At the ωB97X-D3(BJ) level, gaseous Sb(SiMe3)2⁻ (singlet, anion of: bis(trimethylsilyl)antimony) shows a distance from central Sb to ligand Si of 2.484 angstrom and a Si–Sb–Si interatomic angle of 94 degrees.